Simulation summary

SiO2 (I-4), (110) surface, 6.3 Å film by DFT-PBE → E_vac − E_CBM 4.71 eV [experiment: SiO2 (amorphous): electron affinity 0.9 eV (300 K, approximate)]
Hg2CdMg2S5 (I-4m2, tetragonal), (100) slab, 6.1 Å thick layer by DFT (LDA) (remark: doubtful: the cells may differ in a second way, such as a distortion that only some of them made, so their differences needn't come from the stated change) → E_vac − E_CBM 4.47 eV
GeCrTe3, nanosheet by DFT-PBE → E_vac − E_CBM 4.58 eV
HgS (P63mc, hexagonal), (10-10) slab, 7.2 Å thick layer by DFT-PBEsol → E_vac − E_CBM 4.70 eV
AlIn2P2As (P3m1, trigonal), (11-20) slab, 10.4 Å thick layer by PW91 → E_vac − E_CBM 4.07 eV
AlScIn2N4 (Cm, monoclinic), (010) slab, 8.6 Å thick layer by DFT-r2SCAN → E_vac − E_CBM 3.62 eV
Sr4As2O (I4/mmm, tetragonal), (100) slab, 9.7 Å thick layer by DFT-r2SCAN → E_vac − E_CBM 1.90 eV
SnBaS2 (P21/c, monoclinic), (010) slab, 11.9 Å thick layer by DFT (LDA) → E_vac − E_CBM 2.23 eV